At the r2SCAN level, the coincidence interface of IrAl(110) with Ta-terminated WC-type TaN(0001) (9:16 heterointerface supercell, azimuthal angle 5.9°, misfit strain of -0.4% and -4.2% accommodated in TaN) (remark: an idealized interface; the partner is strained, as a thick film wouldn't be) shows a smallest cross-interface Al-N distance of 3.87 Å, a smallest cross-interface Al-Ta distance of 2.74 Å, a smallest cross-interface Ir-N distance of 3.82 Å and a smallest cross-interface Ir-Ta distance of 2.73 Å.
At the r2SCAN level, the coincidence interface of Al3Sc(111) with Ti-terminated TiN(111) (1:4 heterointerface supercell, azimuthal angle 0°, misfit strain of -3.4% and -3.4% accommodated in TiN) (remark: an idealized interface; the partner is strained, as a thick film wouldn't be) shows a smallest cross-interface Al-N distance of 3.82 Å, a smallest cross-interface Al-Ti distance of 2.82 Å, a smallest cross-interface Sc-N distance of 4.02 Å and a smallest cross-interface Sc-Ti distance of 3.00 Å.